Calculated properties

Task: estimate the PBEsol on HSE06 geometries result for an Y–Ta defect pair (Y_Hf–Ta_Hf) in m-HfO2 (charge +1, spin 1/2, about C1 symmetry, nucleus: Hf with 7 O at 2.03 to 2.29 Å, 2.14 Å from the atom with the most spin) (remark: the isotropic part lacks core polarization).
Answer: Hf-177 isotropic HFCC -12.1 MHz and dipolar ¹⁷⁷Hf hyperfine coupling constant T (A∥ = a_iso + 2T) -0.42 MHz

Task: estimate the HSE06 result for a B–B defect pair (B_Si–B_Si) in hafnon (HfSiO4) (charge -1, spin 1/2, about C1 symmetry, nucleus: Hf with 8 O at 2.08 to 2.37 Å, 2.32 Å from the atom with the most spin) (remark: this charge is never the stable one; the isotropic part lacks core polarization).
Answer: Hf-177 isotropic HFCC -11.9 MHz and dipolar ¹⁷⁷Hf hyperfine coupling constant T (A∥ = a_iso + 2T) -0.53 MHz

Task: estimate the DD-PBE0 on HSE06 geometries result for Hf on Si's site next to interstitial Cu in α-quartz SiO2 (space group P3221) (charge +2, spin 1/2, about C1 symmetry, nucleus: Hf with 4 O at 1.88 to 2.02 Å, part of the defect, 2.97 Å from the atom with the most spin) (remark: hardly checked against measurements for such a metal; the isotropic part lacks core polarization).
Answer: Hf-177 isotropic HFCC -5.33 MHz and dipolar ¹⁷⁷Hf hyperfine coupling constant T (A∥ = a_iso + 2T) 0.26 MHz

Task: estimate the DD-PBE0 on HSE06 geometries result for a N–N defect pair (N_O–N_O) in HfZrO4 (space group Pc, #7) (polar orthorhombic phase, Hf and Zr in alternate (001) planes, charge +3, spin 1/2, on the O site with 2 Hf and 1 Zr at a mean 2.11 Å and the O site with 2 Hf and 2 Zr at a mean 2.19 Å, about C1 symmetry, nucleus: Hf with 6 O at 1.96 to 2.35 Å and 2 N at 2.21 to 2.70 Å, 2.7 Å from the atom with the most spin) (remark: the isotropic part lacks core polarization).
Answer: Hf-177 isotropic HFCC 67.5 MHz and dipolar ¹⁷⁷Hf hyperfine coupling constant T (A∥ = a_iso + 2T) 6.76 MHz